Simulation summary

| crystal | space group | system | functional | remark | result | expt. |
|---|---|---|---|---|---|---|
| elpasolite Cs2LiLaCl6 | Fm-3m | +1.5% shear strain between [001] and [110] | PBEsol | - | average nearest-neighbor distance ⟨d$_{NN}$⟩ 2.805 angstrom; shortest La–neighbor distance in the first coordination shell 2.741 angstrom; longest La bond length in the first coordination shell 2.741 angstrom | - |
| AlZn$_{2}$V | P4/mmm | -1% isotropic strain within the (100) plane | PET-MAD-S 1.6 (machine-learned potential) | - | strain energy 1.829 meV per atom; direction-averaged in-plane stress σ$_{ip}$ (positive for tension) -2.148 GPa | - |
| SnZrSrPbO$_{6}$ | P4/mmm | - | PBEsol | - | theoretical density 7.227 g/cm^3; average nearest-neighbor distance ⟨d$_{NN}$⟩ 2.209 angstrom; cell parameter a 4.109 angstrom; c lattice constant 16.35 angstrom; average distance from the Zr site to its 6 nearest neighbors 2.060 angstrom | - |
| AlNi$_{2}$O$_{4}$ | I4$_{1}$/amd | - | PBE | not the ground state | theoretical density 5.073 g/cm^3; average nearest-neighbor distance ⟨d$_{NN}$⟩ 1.864 angstrom; cell parameter a 5.712 angstrom; c lattice constant 8.362 angstrom; average distance from the Ni site to its 6 nearest neighbors 2.018 angstrom | - |
| InGaPSb | R3m | - | PET-OMat-S (machine-learned potential) | - | formation energy per atom -0.20 eV atom⁻¹ | - |
| VSi$_{2}$ | I4/mmm | - | PBE | doubtful: differences from other cells or methods may come from unequal k-meshes, smearings or other settings; without LO-TO splitting | highest optical phonon frequency at Γ 389 cm⁻¹ | - |
| TaFeP$_{2}$I$_{2}$ | P-6m2 | - | PBE+D3(BJ) | - | average DOS within approximately ±0.2 eV of the Fermi level 0.607 states/eV per atom; spin polarisation near the Fermi level -33.78 %; largest single-site spin moment (m$_{max}$) 1.294 μB | - |
| Au | Fm-3m | - | PBEsol | - | theoretical density 19.28 g/cm^3; average nearest-neighbor distance ⟨d$_{NN}$⟩ 2.884 angstrom; cell parameter a 4.079 angstrom; average distance from the Au site to its 12 nearest neighbors 2.884 angstrom | density = 19.3 g/cm³ (pure), a = 4.08 Å (fcc) |